Mn diffusion along the coincidence interface of Rh(111) with β-Si3N4(0001) (matched at 25:3 surface cells, rotated by 30°, Si3N4 strained by 2% and 2%) was studied in PBEsol (remark: the same calculation in r2SCAN missed its lab check; an idealized interface), where its diffusion barrier of the Mn_RhV_Rh pair along [1̄01] equals 2.33 eV, its diffusion barrier of the Mn_RhV_Rh pair along [12̄1] equals 2.33 eV, its Em of the Mn interstitial/interstitialcy along [1̄01] equals 2.32 eV and its Em of the Mn interstitial/interstitialcy along [12̄1] equals 2.32 eV.